crystal  space group  system  method  remark  result
Ta4Mo2ZnGa3  No. 38  -  r2SCAN meta-GGA  -  mean interatomic distance between zinc and its 9 nearest neighbouring atoms 2.626 angstrom
Al16P10SiAs5  No. 1  close dopant pair  r2SCAN meta-GGA  -  minimum Si–Si separation 2.903 angstrom
NiCuTe  No. 216  Ni_{i}^{0}, 24 atoms per supercell  r2SCAN meta-GGA  -  density of states N(E) averaged over approximately E_F ± 0.4 eV 0.521 states/eV per atom
La3Ga3Ge  Imm2  (010) surface, 11.1 Å film  v2-sregTM  -  WF 3.5 eV
B11 TiAg  P4/nmm  Cu substituting for Ag, 1 in 16  DFT-LDA  doubtful: it includes the strain energy of another functional's geometry  ΔE_sub 0.2 eV
Gd3Au3Bi4  No. 220  Sb_{Bi}, 1 in every 16 substituted  r2SCAN meta-GGA  -  net magnetic moment of the simulation cell (spin only) 84 μB; highest spin magnetic moment among all atomic sites 7.076 μB
ScNbPt2Sn2  No. 31  -  PET-OMat-S+D3(BJ) (machine-learned potential)  -  average volume per atom 21 Å³ per atom
CsLaSTe  R3m  neutral Cs vacancy, 28-atom cell  HSE06 hybrid DFT  -  computed largest E_g near the Fermi energy 2.413 eV; computed HOMO-LUMO gap 0.000 eV
(110) Sc3AuAl2 surface  No. 123  film 7.2 angstroms in thickness  HSE06 hybrid DFT  doubtful: it includes the strain energy of another functional's geometry  γ_surf 1.3 J m-2
Sn2PtS5Se  -  V_{S}^{0} (site 3 of 5) in a sheet, 27 atoms per supercell  HSE06 hybrid DFT  -  thickness between the outermost atoms 3.179 angstrom; average outward relaxation of the first-neighbor shell around the defect 0.083 angstrom; max. displacement of host atoms 0.540 angstrom
TiAl (titanium monoaluminide)  No. 156  Ta_{Ti} (site 1 of 5), 1 in every 20 substituted  r2SCAN meta-GGA  -  a-axis length 2.911 angstrom; c lattice constant 22.63 angstrom; mean dopant-site bond length (CN = 12) 2.879 angstrom; change in average atomic volume 0.006 %
TiTaAl2  No. 123  V_{Ta}^{0}, supercell size: 32 atoms, reference: pure elements  r2SCAN meta-GGA  -  E_f 1.5 eV
(11-20) Cd3Hg2STe4 surface  No. 160  film 9.0 angstroms in thickness  HSE06 hybrid DFT  -  γ_surf 0.2 J m-2
FeCo4  No. 164  -  EAM (force field)  -  softest optical mode frequency at q = 0 (negative if unstable) 40.12 cm^-1
(001) Tl2ZrBr6 surface  No. 12  film 12.2 angstroms in thickness  HSE06 hybrid DFT  -  computed minimum direct band gap 3.737 eV
Cu3Si (tricopper silicide)  No. 221  (111) slab, film 10.4 angstroms in thickness  r2SCAN meta-GGA  doubtful  density of states N(E) averaged over approximately E_F ± 0.2 eV 0.352 states/eV per atom